First-principles data

r²SCAN+D3(BJ) gives substitutional Cl on the Te site (site 4 of 5) in Zn2Hg3Te5 in Cm (1 in every 15 substituted) (remark: doubtful) an energy of substitution of 0.4 eV.
rev-vdW-DF2 predicts that Zr substituting for Hf (site 1 of 2) in Hf2TiNbSi8 in Pm (1 in 4) has a density of states N(E) averaged over approximately EF ± 0.4 eV of 0.365 states/eV per atom.
DFT-PBEsol predicts that Mn3Zr2Ge4 in Fmmm has a volume per atom of 15 A^3/atom.
r²SCAN+rVV10 predicts that Cs2CuAuBr6 in I4/mmm has an average electron effective mass of 0.55 mₑ.
DFT-HSE06 gives the neutral Se vacancy in AlTlLi2Se4 in I-4 (supercell size: 32 atoms, reference: pure elements) (remark: doubtful: it includes the strain energy of another functional's geometry) a formation energy E_f of 2.1 eV.
DFT-HSE06 gives a neutral Sb-on-Sc antisite (site 2 of 3) in Sc5Sb4Se in Immm (30-atom cell) a density of states N(E) averaged over approximately EF ± 0.4 eV of 0.219 states/eV per atom.
HSE06+D3(BJ) gives a freestanding sheet of Nb2PdS4Se2 in C2/m (N = 2 layers) (remark: doubtful) a vacuum work function of 5.4 eV.
DFT-HSE06 gives the (11-20) surface of Mg2LaAu4Zn in R-3m (9.0 Å film) a vacuum work function of 3.8 eV.